Computed values

With DFT (r2SCAN), we obtain for ScLiSTe (R-3m) a lowest ω_opt(Γ) (< 0 if imaginary) of 64.31 1/cm, an orientationally averaged electronic relative permittivity εr,∞ of 7.514 and a mean long-wavelength refractive index of 2.741.
Calculations on PbHf4Ge (I422, tetragonal) with DFT (LDA) yield a lowest ω_opt(Γ) (< 0 if imaginary) of 51.28 1/cm.
Calculations on Ga3In2NAs4 (R3m, rhombohedral) with PET-OMat-S (machine-learned potential) yield a lowest ω_opt(Γ) (< 0 if imaginary) of 33.92 1/cm.
With DFT (PBEsol), we obtain for Rb2PdH6 (Fm-3m) a lowest ω_opt(Γ) (< 0 if imaginary) of 74.82 1/cm, an orientationally averaged electronic relative permittivity εr,∞ of 2.849, a mean long-wavelength refractive index of 1.688 and an optical anisotropy Δn (ne − no) of 0.000.